Computed values

MgVGe (space group P4/nmm) was studied in DFT (LDA), where its E$_{form}$ equals -0.30 eV/atom.

CrSnO$_2$ (space group P6$_3$/mmc) was studied in r²SCAN+rVV10, where its E$_{form}$ equals -1.82 eV/atom.

MoAlO4 (space group Cmmm) was studied in MS0, where its E$_{form}$ equals -2.51 eV/atom.

Within SOGGA, Cd$_2$SrAs$_2$ (space group P$\bar{3}$m1) is found to have an E$_{form}$ of -0.58 eV/atom.

ordered LaRuGe$_{0.5}$Si$_{0.5}$ (space group P4mm) was studied in DFT (PBEsol), where its E$_{form}$ equals -0.75 eV/atom.

La$_2$YC$_3$O$_9$F$_3$ (space group Amm2) was studied in DFT (PBEsol), where its E$_{form}$ equals -2.76 eV/atom.

Within DFT (r2SCAN), WMoRu (space group P4/nmm) is found to have an E$_{form}$ of 0.11 eV/atom.

Within PET-OMat-S (machine-learned potential), Zr$_2$VAl$_3$ (space group R$\bar{3}$m) is found to have an E$_{form}$ of -0.41 eV/atom.

Within DFT (LDA), ScRhPtAu (space group Pmmm) (remark: doubtful: it includes the strain energy of another functional's geometry) is found to have an E$_{form}$ of -0.81 eV/atom.

Zr$_3$AgZn$_2$ (space group P4/mmm) was studied in hybrid DFT (HSE06), where its E$_{form}$ equals -0.17 eV/atom.

Within hybrid DFT (HSE06), Ca5Se4Te (space group I4/m) is found to have an E$_{form}$ of -2.12 eV/atom.

Within DFT (LDA), AlB$_3$N$_2$As$_2$ (space group Cmm2) (remark: doubtful: it includes the strain energy of another functional's geometry) is found to have an E$_{form}$ of -0.15 eV/atom.

Within SCAN, CuAgCdSnSe4 (space group I-4) (remark: doubtful: it includes the strain energy of another functional's geometry) is found to have an E$_{form}$ of -0.37 eV/atom.

Ag2HgSiTe4 (space group Pmn21) was studied in DFT (LDA) (remark: doubtful: it includes the strain energy of another functional's geometry), where its E$_{form}$ equals -0.03 eV/atom.

YZrTaO$_6$ (space group P4$_2$nm) was studied in r²SCAN+rVV10, where its E$_{form}$ equals -3.59 eV/atom.

Within PET-OMat-S (machine-learned potential), BeZn$_3$S$_4$ (space group I$\bar{4}$2m) is found to have an E$_{form}$ of -0.87 eV/atom.